First-principles data

Task: estimate the r2SCAN on HSE06 geometries result for Alᵢ in silicon (charge +2, spin 1/2, about Td symmetry, nucleus: Si with 4 Si at 2.35 to 2.36 Å, 4.73 Å from the atom with the most spin, mean of 4 alike) (remark: the isotropic part lacks core polarization).
Answer: isotropic hyperfine interaction with the ²⁹Si nucleus -11.9 MHz and anisotropic ²⁹Si hyperfine constant b (A∥ = a + 2b) -0.27 MHz